LDA gives Sc4Ti4Si3Ge (space group I4mm) (remark: doubtful: it includes the strain energy of another functional's geometry) a formation enthalpy of -0.74 eV atom⁻¹. LDA gives Mo2PtNi intermetallic (space group #25) a formation enthalpy of -0.19 eV atom⁻¹. SG4 gives Ti6GaSi (space group Pm-3) a formation enthalpy of -0.44 eV atom⁻¹. r2SCAN gives Zr2CuB2 (zirconium copper boride) (space group #65) a formation enthalpy of -0.65 eV atom⁻¹.